- hexagonal TiLaGe3 (P63/mmc), gadolinium at the lanthanum position, 1-in-6 replacement: PBEsol substitution energy 0.42 eV
- monoclinic CrCaF5 (C2/c), lutetium at the calcium position, 1-in-4 replacement: DD-RSH-CAM computed widest gap near the Fermi level 5.430 eV, computed gap between filled and empty levels 2.171 eV, net spin moment of the cell 13 μB, largest spin moment on one atom 3.002 μB
- GaAl5 (P-6m2): PBEsol lattice constant a 2.852 Å, lattice constant c 14.06 Å, density 3.433 g/cm³, mean distance to the nearest neighbour 2.852 Å, shortest distance between two atoms 2.852 Å
- Ru3RhAl4 (I4/mmm): r2SCAN volume 13.2 Å³ per atom
- trigonal OsCrTlO6 (P312): HSE06 (remark: doubtful: the moment doesn't fit the electron count, so bands are partly filled on this k-mesh) computed gap between filled and empty levels 0.000 eV, largest spin moment on one atom 2.570 μB
- trigonal Al3ZnSc3Ge2 (P31m), neutral germanium vacancy, 27 atoms per supercell: HSEsol density of states within about 0.4 eV of the Fermi level 0.412 states/eV per atom
- rhombohedral In3MgLa3Sr (R3m): r2SCAN energy of formation -0.51 eV per atom
- Mg2Cd2Se3Te (Cm), neutral Cd vacancy (next to 2 Se and 2 Te), 32-atom cell, from the pure elements: LDA (remark: doubtful: it includes the strain energy of another functional's geometry) defect formation energy 2.98 eV